[r²SCAN] BaMg4Ag2 (space group R-3m): width of the photon-energy range with hyperbolic dispersion = 0.00 eV, mean imaginary part of the interband dielectric function from 800 to 2500 nm = 29
[r²SCAN] Fe4Ni3Si (space group Immm): width of the photon-energy range with hyperbolic dispersion = 0.00 eV, mean imaginary part of the interband dielectric function from 800 to 2500 nm = 37